DFT results

Sr3CaS4 (space group Cmmm) by full matrix elements in PBEsol, on HSE06's bands → μp (full-matrix-element calculation) 20 cm²/(V s)
CsErS2 (space group R-3m) by full matrix elements in PBEsol, on HSE06's bands → μp (full-matrix-element calculation) 15 cm²/(V s)